Computed values

[DFT-HSE06] Nb4GeC2Sb (space group P-6m2), neutral Nb vacancy defect (site 1 of 2), 32-atom cell: electronic DOS in a window of about ±0.4 eV centered on the Fermi energy = 0.351 states/eV per atom
[r2SCAN+SOC] Ir2Mg4GeSi (space group P-6m2), Ga incorporated on the Ge sublattice, 1 in 4: energy of substitution = 0.08 eV
[DFT-r2SCAN] CrTaP (space group P31m) (remark: doubtful: the cells may be in different spin or electronic states, so their differences needn't come from the stated change): maximum site-projected spin moment = 0.000 μB
[optB88-vdW] 6R-TaSe2 (space group R3m), Hf substituting for Ta (site 2 of 2), 5.56% Hf (remark: doubtful: the cells may differ in a second way, such as a distortion that only some of them made, so their differences needn't come from the stated change): electronic DOS in a window of about ±0.4 eV centered on the Fermi energy = 0.514 states/eV per atom